DFT results

Compound; Space group; Case; Method; Remark; Computed smallest direct gap [eV]
Na₂MgGeSe₄; #82; 1 GPa; DFT-PBEsol; doubtful: it relaxed to a cell whose proportions differ from the given one's by over 8%; 1.886
SrPbMg₂O₂S₂; #156; -; DFT-HSE06; -; 4.045
Ag₃Tl₂BiO₆; #12; -; PBE0-1/3+SOC; -; 3.728
Ba2CuO2F; R-3m; -; DFT-HSE06; -; 3.862